ScF3(100) at its fivefold site, reaction Sc(SCH3)* + 2 F* → Sc vacancy + ScF2(SCH3)(g) at a top Sc atom (originally bonded to 5 F), 1.62 nm² cell | rev-vdW-DF2//r²SCAN+rVV10 (remark: not checked against measurements; includes a rearrangement of the surface; the vacancy's form may be peculiar to r2SCAN+rVV10) | energy required for desorption of the etch product 5.36 eV
β-ZrF4(100) decorated with a single ZrF4 unit, reaction Zr(PEt3)2* + 4 F* → ZrF4(PEt3)2(g) at the added Zr atom (originally bonded to 6 F), periodic surface cell, 1.54 nm² in area | RPBE//r²SCAN+rVV10 (remark: not checked against measurements; a state may be metastable; crowded by its periodic images) | energy required for desorption of the etch product -0.17 eV